compound  space group  system  functional  remark  result
cubic Y2O3  Ia-3  Sb on Y's site, charge +1, spin 1/2, on the Y site with 6 O at a mean 2.28 Å, about C3 symmetry, nucleus: O with 1 Sb at 2.12 Å and 3 Y at 2.32 to 2.40 Å, 2.12 Å from the atom with the most spin, mean of 3 alike  DFT-HSE06  this charge is never the stable one  smallest-magnitude principal value of the ¹⁷O hyperfine tensor -39.5 MHz; intermediate-magnitude principal value of the ¹⁷O hyperfine tensor -39.7 MHz; largest-magnitude principal value of the ¹⁷O hyperfine tensor -77.6 MHz; core contribution to the ¹⁷O Fermi contact term 9.65 MHz
interstitial H near the interface of SiO2 on the polar faces of Al0.25Ga0.75N  -  2.4 Å into the amorphous SiO2 from interface 2, the N face, (000-1), of Al0.25Ga0.75N against SiO2, bonded to 1 O at charge +1, bonded to 1 Ga at charge -1, Fermi level at the VBM of Al0.25Ga0.75N, against H2 molecules  HISS  one site in one model; not checked against measurements  ΔH_f (q = +1) -3.20 eV
the reaction C6H6* → cyclo[CCHCHCHCHCH]* + H* on Mo/Si-terminated tetragonal MoSi2(110)  -  -  harmonic transition-state theory on RPBE//rev-vdW-DF2  -  300 °C reverse rate constant per site at unit coverages, log10(k/s⁻¹) 7.0; log10 of the reactive sticking coefficient at 300 °C -15.9
gas-phase reaction WBr4 + NH3 → WBr3(NH2) + HBr  -  -  ωB97M-V//PBE0-D3(BJ)  not checked against measurements  reaction free energy at 500 K and 1 bar 33 kJ mol⁻¹; reaction free energy at 700 K and 1 bar 26 kJ mol⁻¹